DFT results

formula & method & remark & result & observed \\
\hline
Fm-3m PbTe(100) on Fm-3m BaSe(100) & r2SCAN+rVV10 with HSE06 band edges & - & VBM of PbTe relative to BaSe 1.42 eV; CBM of PbTe relative to BaSe -0.858 eV & - \\
AlN(11-20)/AlInN2(010) [wurtzite (10-10)] & r2SCAN+rVV10 with HSE06 band edges & - & VBM of AlN relative to AlInN2 -0.929 eV; CBM of AlN relative to AlInN2 2.20 eV & - \\
R-3c AlF3(11-20) on R-3c TeO3(11-20), fit 2 & r2SCAN+rVV10 with HSE06 band edges & - & VBM of AlF3 relative to TeO3 -1.88 eV; CBM of AlF3 relative to TeO3 5.72 eV & - \\
Bi2O2Se(112)/c-BN(110) & r2SCAN+rVV10 with HSE06 band edges & - & VBM of Bi2O2Se relative to BN 2.74 eV; CBM of Bi2O2Se relative to BN -2.10 eV & - \\
Fm-3m LiI(100) on I-42m Cu2CdSnTe4(001) & r2SCAN+rVV10 with HSE06 band edges & - & VBM of LiI relative to Cu2CdSnTe4 -1.70 eV; CBM of LiI relative to Cu2CdSnTe4 2.75 eV & - \\
SrCl2(110)/CuInS2(101) & r2SCAN+rVV10 with HSE06 band edges & - & VBM of SrCl2 relative to CuInS2 -2.88 eV; CBM of SrCl2 relative to CuInS2 2.58 eV & - \\
AlO2H(100)/ZnCN2(100) & r2SCAN+rVV10 with HSE06 band edges & - & VBM of AlO2H relative to ZnCN2 -1.62 eV; CBM of AlO2H relative to ZnCN2 1.31 eV & - \\
CdCl2(0001)/Ge2Sb2Te5(0001), lattice match 2 & r2SCAN+rVV10 with HSE06 band edges & - & VBM of CdCl2 relative to Ge2Sb2Te5 -4.15 eV; CBM of CdCl2 relative to Ge2Sb2Te5 0.379 eV & - \\
ZnRh2O4(100)/CuGaO2(01-12) & r2SCAN+rVV10 with HSE06 band edges & - & VBM of ZnRh2O4 relative to CuGaO2 -0.153 eV; CBM of ZnRh2O4 relative to CuGaO2 0.341 eV & - \\
NaCl(100)/MgGeP2(110) & r2SCAN+rVV10 with HSE06 band edges & - & VBM of NaCl relative to MgGeP2 -2.98 eV; CBM of NaCl relative to MgGeP2 1.62 eV & - \\
tetragonal HfO2(001)/ferroelectric orthorhombic ZrO2(100) & r2SCAN+rVV10 with HSE06 band edges & - & VBM of HfO2 relative to ZrO2 -0.0971 eV; CBM of HfO2 relative to ZrO2 0.706 eV & - \\
Si(100)/cubic HfO2(110) & r2SCAN+rVV10 with HSE06 band edges & - & VBM of Si relative to HfO2 3.46 eV; CBM of Si relative to HfO2 -0.860 eV & the interface of Si with HfO2: valence band offset = 3.1 eV (in size, film, XPS), conduction band offset = 1.5 eV (HfO2's edge is the higher, approximate) \\
rhombohedral Al2O3(0001)/BaSiF6(11-20) & r2SCAN+rVV10 with HSE06 band edges & - & VBM of Al2O3 relative to BaSiF6 1.83 eV; CBM of Al2O3 relative to BaSiF6 -0.287 eV & - \\
Ba2ZnSb2(011)/Ca2SnO4(010) & r2SCAN+rVV10 with HSE06 band edges & - & VBM of Ba2ZnSb2 relative to Ca2SnO4 3.24 eV; CBM of Ba2ZnSb2 relative to Ca2SnO4 -0.620 eV & - \\
SrF2(111)/tetragonal HfO2(100), lattice match 2 & r2SCAN+rVV10 with HSE06 band edges & - & VBM of SrF2 relative to HfO2 -2.75 eV; CBM of SrF2 relative to HfO2 0.0177 eV & - \\
NaCl(100)/CsICl2(12-32) & r2SCAN+rVV10 with HSE06 band edges & - & VBM of NaCl relative to CsICl2 -1.07 eV; CBM of NaCl relative to CsICl2 2.41 eV & - \\
CaSnF6(01-12)/CaF2(110) & r2SCAN+rVV10 with HSE06 band edges & - & VBM of CaSnF6 relative to CaF2 -0.717 eV; CBM of CaSnF6 relative to CaF2 -2.24 eV & - \\
NaF(100)/OsAl2(001), lattice match 2 & r2SCAN+rVV10 with HSE06 band edges & - & VBM of NaF relative to OsAl2 -6.93 eV; CBM of NaF relative to OsAl2 0.876 eV & - \\
C2/m Al2O3(100) on Pnma SrSnO3(010) & r2SCAN+rVV10 with HSE06 band edges & - & VBM of Al2O3 relative to SrSnO3 -0.172 eV; CBM of Al2O3 relative to SrSnO3 2.89 eV & - \\
P42/mnm GeO2(100) on P42/mnm TiO2(100) & r2SCAN+rVV10 with HSE06 band edges & - & VBM of GeO2 relative to TiO2 -0.181 eV; CBM of GeO2 relative to TiO2 0.194 eV & - \\
BaSnF6(11-20)/BaGeF6(11-20) & r2SCAN+rVV10 with HSE06 band edges & - & VBM of BaSnF6 relative to BaGeF6 -0.304 eV; CBM of BaSnF6 relative to BaGeF6 -1.11 eV & - \\
BaF2(111)/ferroelectric orthorhombic ZrO2(100) & r2SCAN+rVV10 with HSE06 band edges & - & VBM of BaF2 relative to ZrO2 -2.93 eV; CBM of BaF2 relative to ZrO2 0.399 eV & - \\
cubic GeTe(111)/GeS(100) & r2SCAN+rVV10 with HSE06 band edges & - & VBM of GeTe relative to GeS 1.30 eV; CBM of GeTe relative to GeS -0.108 eV & - \\
P63/mmc WSe2(0001) on P-4m2 AlInP2(001) [zincblende (100)], fit 4 & r2SCAN+rVV10 with HSE06 band edges & - & VBM of WSe2 relative to AlInP2 -0.279 eV; CBM of WSe2 relative to AlInP2 -1.05 eV & - \\
Fm-3m LiCl(100) on Ama2 Sr2SnS4(100) & r2SCAN+rVV10 with HSE06 band edges & - & VBM of LiCl relative to Sr2SnS4 -1.96 eV; CBM of LiCl relative to Sr2SnS4 2.34 eV & - \\
ilmenite-type CaSnO3(01-12)/GaS(0001), lattice match 2 & r2SCAN+rVV10 with HSE06 band edges & - & VBM of CaSnO3 relative to GaS -0.900 eV; CBM of CaSnO3 relative to GaS 1.63 eV & - \\
CaWO4(001)/Gd2Ti2O7(100) & r2SCAN+rVV10 with HSE06 band edges & 4f levels left out & VBM of CaWO4 relative to Gd2Ti2O7 0.590 eV; CBM of CaWO4 relative to Gd2Ti2O7 1.68 eV & - \\
MgO(100)/Sr2TiO4(001) & r2SCAN+rVV10 with HSE06 band edges & - & VBM of MgO relative to Sr2TiO4 -0.389 eV; CBM of MgO relative to Sr2TiO4 2.77 eV & - \\
GaP(110)/GaAs(100), lattice match 2 & r2SCAN+rVV10 with HSE06 band edges & - & VBM of GaP relative to GaAs -0.281 eV; CBM of GaP relative to GaAs 0.626 eV & - \\
P-3m1 SnS2(0001) on Pnma MoO3(100) & r2SCAN+rVV10 with HSE06 band edges & - & VBM of SnS2 relative to MoO3 2.13 eV; CBM of SnS2 relative to MoO3 1.21 eV & - \\
cubic ZnS(110)/BeSe(100), lattice match 2 & r2SCAN+rVV10 with HSE06 band edges & - & VBM of ZnS relative to BeSe -0.968 eV; CBM of ZnS relative to BeSe -0.899 eV & - \\
ScAlCO(01-12)/SnO2(110) & r2SCAN+rVV10 with HSE06 band edges & - & VBM of ScAlCO relative to SnO2 3.44 eV; CBM of ScAlCO relative to SnO2 1.75 eV & - \\